a single Cu adatom on V(110)
functional: PBEsol
minimum adatom–V distance in the ground-state adsorption geometry: 2.43 Å
adatom z coordinate at its ground-state site, with the clean surface's topmost atom at z = 0: 1.88 Å
Bader charge in the most favourable adsorption site: -0.42 e
adatom spin moment magnitude (Hirshfeld) at the preferred adsorption site: 0.00 μB